{"compound": "BiCuMn", "space_group": "P4/nmm, no. 129", "method": "DFT (r2SCAN)", "G [GPa]": 22, "modulus of elasticity [GPa]": 58}
{"compound": "Co4B2H", "space_group": "I-42m, no. 121", "method": "DFT (r2SCAN)", "G [GPa]": 120, "modulus of elasticity [GPa]": 313}
{"compound": "antiperovskite RhMn3N", "method": "DFT (r2SCAN)", "G [GPa]": 93, "modulus of elasticity [GPa]": 233}
{"compound": "Cu6Rb7O13", "space_group": "Cmcm, no. 63", "method": "r2SCAN+U", "G [GPa]": 13, "modulus of elasticity [GPa]": 32}